Computed values

We ran RPBE-D3//r2SCAN+rVV10 on C2H2 adsorbed on the hydroxylated α-Al2O3 (0001) surface (15.3 bridging OH nm⁻²) (adsorbed without dissociation, 0.73/nm²) (remark: not checked against measurements) and found that its adsorption energy (negative if bound) is -0.37 eV.

We ran r2SCAN ΔSCF on r2SCAN+rVV10 geometries on a Sn atom (bonded to 4 N, and to 2 Al and 2 Ru of the surface) of intact adsorbed Sn(NMe2)4 on bare RuAl(110) (coverage 1.00 per nm²) (remark: its lab check passed, but had no case like this; partly dissociated, with a bond stretched by over 18%; its calibration, in a metal, may not carry over; at best metastable, as a reacted form is lower) and found that its core-level Sn 3d5/2 binding energy (from the Fermi level, calibrated to one measured line) is 485.62 eV.

We ran r2SCAN on r2SCAN+rVV10 geometries on a C atom (bonded to 2 H, C and Al, and to Ti of the surface) of intact adsorbed AlEt3 on clean (100)-oriented TiN surface (adsorbed at an areal density of 0.86/nm²) and found that its Bader charge of C (ground state) is -0.67 e.

When the etch step *MoO + *O → MoO2(g) (the Mo is an adatom, and takes O from the terrace) on Mo(110) with 3.6 O/nm² on the terrace (A = 1.12 nm² per surface cell) is calculated with r2SCAN+rVV10, the zero-point correction to the activation barrier is -0.02 eV.

We ran ωB97X-D3(BJ) (ωB97X-V for some structures) on the product complex of the gas-phase ligand exchange Mo(N(CH3)2)4 + BH3 → MoH(N(CH3)2)3 + BH2N(CH3)2 (singlet state) and found that its entropy at 298 K and 1 bar relative to the separated reactants is -176.4 J/(mol K).

When the reaction in water of the HF2⁻ anion with the silicon nitride model compound SiF3-NHSiH3 to break the Si–N bond (no further explicit waters, etchant at 1 mol/L, associative path) is calculated with ωB97M-V/C-PCM//B3LYP-D4 (remark: this method missed its lab check; no saddle was found, so a constrained structure stands in for it; with so few waters the separated reactants lie too high, so the etchant seems too reactive), the Gibbs energy of the third transition state relative to the separated reactants (Si-N breaks, 25 °C) is -69.1 kJ/mol.

We ran transition-state theory on ωB97M(2)//PBE0-D3(BJ) on the gas-phase reaction FeCp2 + HF → FeCpF + CpH (remark: not checked against measurements; far from the other functionals; the products need a change of spin; the barrier from the reactants' complex may be much higher) and found that its log10 of the rate per molecule in s⁻¹ under 100 Pa of the co-reactant (200 °C) is -27.4, its log10 of the rate per molecule in s⁻¹ under 100 Pa of the co-reactant (300 °C) is -21.8 and its log10 of the rate per molecule in s⁻¹ under 100 Pa of the co-reactant (400 °C) is -17.8.

We ran r²SCAN on the polar Pca2₁ phase of HfO2 with 3.12 cat.% Y and 3.12 cat.% Nb (fully relaxed Hf30YNbO64 supercell, one special quasi-random structure) (remark: not checked against measurements) and found that its Hill bulk modulus is 215 GPa and its Hill shear modulus is 115 GPa.

When intact adsorbed SiMe3(OH) on clean Ru(0001) (adsorbed at an areal density of 0.99/nm²) is calculated with r2SCAN on r2SCAN+rVV10 geometries, the work function with the adsorbate is 3.94 eV.

When an O atom (of a hydroxyl; neighbours Ga at 1.89 Å (which has 4 O), In at 2.16 Å (6 O); H at 1.010 Å; 1.01 Å from the defect) at interstitial H (charge -1; as a hydroxyl; nearest metals Ga at 2.3 Å, Zn at 2.6 Å, In at 2.8 Å, In at 2.8 Å and Zn at 2.9 Å) in low-density amorphous InGaZnO4 (5.53 g/cm³) is calculated with LAK on r2SCAN geometries (remark: such values missed their lab check; a learned potential made the glass; it may ionize in a larger cell; metals trap two of the electrons, and in HSE06 such forms are almost never as stable as charge +1; includes a lasting rearrangement of the glass), the quadrupole coupling C_Q of ¹⁷O is 5.93 MHz and the field-gradient asymmetry η is 0.50.

We ran r2SCAN on HSE06 geometries on Ge_Si-Cr_i in Si (charge +1, spin 5/2, about C2v symmetry, nucleus: Si with 4 Si at 2.33 to 2.42 Å and 1 Cr at 2.47 Å, 2.47 Å from the atom with the most spin, mean of 2 alike) (remark: the isotropic part lacks core polarization) and found that its isotropic ²⁹Si hyperfine coupling a is 6.54 MHz and its axial ²⁹Si hyperfine coupling b (A∥ = a + 2b) is 0.90 MHz.

We ran r²SCAN on Cu on Ge's site in rutile GeO2 (P42/mnm) (in its lowest form at each charge) (remark: not checked against measurements) and found that its relaxation volume (charge -1, Fermi level at the valence band top) is 2.4 Å³ and its relaxation volume (charge -1, Fermi level at the conduction band bottom) is -5.8 Å³.

When a surface O atom (bonded to H and 2 Sr; accepting an H bond from O; level with the surface's top heavy atom; one of 4 alike) of hydroxylated tetragonal SrTiO3(001), SrO-ended, with 3.3 OH that bridge two Sr and 3.3 lattice OH per nm² is calculated with r2SCAN+rVV10 (remark: the real surface's full reconstruction is left out; the surface is metastable, as it has a lower form), the bond length O-H is 0.96 Å, the bond length O-Sr is 2.54 Å and the hydrogen-bond length from H to its acceptor (accepted from O) is 1.55 Å.

When an O atom (bonded to 4 In at 2.14 to 2.22 Å) in amorphous In-Zn oxide (In:Zn = 2:1) (defect-free, quenched sample 1) is calculated with LAK on r2SCAN geometries (remark: such values missed their lab check; a learned potential made the glass), the quadrupole coupling C_Q of ¹⁷O is 2.36 MHz.

When the acidic hydrolysis of SiCl3-Cl with H3O⁺ in aqueous solution (Si–Cl bond scission) (3 added explicit waters, c(etchant) = 1 mol/L, associative path instead of the lowest path located) is calculated with ωB97M-V/SMD//B3LYP-D4 (remark: this method missed its lab check; probably too high, as the hydronium must stay beside the bond), the Gibbs energy barrier at 25 °C (largest rise from the reactants or any minimum reached first) is 87.7 kJ/mol.

We ran HSE06 ΔSCF on r2SCAN+rVV10 geometries on a C atom (in C4H12NSi; bonded to 3 H and N; one of 2 alike) of reacted SiMe2(NMe2)2 (split into C4H12NSi (on Ge and Si) and C2H6N (on Si)) on pristine Si0.5Ge0.5(100) with buckled dimers in a p(2×2) arrangement (adsorbed at an areal density of 0.82/nm²) (remark: not checked against measurements; one random arrangement of the alloy; other products may be lower) and found that its core-level C 1s binding-energy shift (relative to C bonded to 3 H and N in gaseous SiMe2(NMe2)2) is -0.06 eV.

We ran r²SCAN on zinc blende AlN with Yb on 25% of the cation sites (stress-free, one quasi-random Al36Yb12N48 cell) (remark: not checked against measurements) and found that its energy relative to the wurtzite phase is 110.2 meV per formula unit.

We ran r2SCAN-D4//ωB97X-D3(BJ) on the gas-phase ion-pair formation e⁻ + POCl → PCl⁺ + O⁻ + e⁻ (remark: not checked against measurements) and found that its thermochemical threshold energy at 0 K is 14.25 eV.

When Ti on In's site at the intrinsic stacking fault on (111) in InSb (F-43m) (charge +1, relative to its site in the bulk on the polar fault's lower-energy side) is calculated with HSE06 on r2SCAN geometries (VASP) (remark: not checked against measurements; uncertain by about 0.005 eV from the potential step across the fault), the site energy (0.5 Å from the fault's middle towards the cation face, in hexagonal stacking) is -0.068 eV and the site energy (3.3 Å from the fault's middle towards the anion face, in hexagonal stacking) is -0.053 eV.

We ran CCSD(T)//ωB97X-D3(BJ) on the gas-phase ion-pair dissociation e⁻ + Si2H3 → SiHSiH⁺ + H⁻ + e⁻ (parent molecule: disilenyl radical) (remark: not checked against measurements) and found that its thermochemical threshold energy at 0 K is 9.55 eV.

We ran ωB97M-V//ωB97X-D3(BJ) on gaseous GeCl2(O2CH) (name: dichloro(formato)germanium) (remark: not checked against measurements) and found that its adiabatic electron affinity (the anion is rearranged) is 3.98 eV.

We ran r²SCAN on a Ga atom (bonded to 4 O; 3.67 Å from the defect) at interstitial H (charge +1; as a hydroxyl; nearest metals Zn at 2.5 Å, In at 2.5 Å, Zn at 2.7 Å, In at 2.8 Å and Ga at 3.5 Å) in amorphous In-Ga-Zn-O (In:Ga:Zn = 3:1:2) (remark: such values missed their lab check; a learned potential made the glass; includes a lasting rearrangement of the glass) and found that its quadrupole coupling C_Q of ⁷¹Ga is 12.7 MHz and its field-gradient asymmetry η is 0.44.

We ran rev-vdW-DF2 on AlH(CH3)Br* on Al/Sc-terminated Al3Sc(111) (remark: this method missed its lab check on binding energies; some starts fell apart, so it may be short-lived) and found that its harmonic free energy of adsorption at 10 Pa (200 °C) is -0.48 eV, its harmonic free energy of adsorption at 10 Pa (300 °C) is -0.22 eV and its harmonic free energy of adsorption at 10 Pa (400 °C) is 0.04 eV.

We ran ωB97M-V/SMD//B3LYP-D4 on the aqueous cleavage of the Si-Cl bond of Si(SiH3)3-Cl (a cluster model of silicon after a halogen's etch) by NH3 (3 further explicit waters, etchant at 1 mol/L, associative path) (remark: this method missed its lab check; no saddle was found, so a constrained structure stands in for it) and found that its electronic energy of the second transition state relative to the separated reactants (Si-Cl breaks) is -19.7 kJ/mol.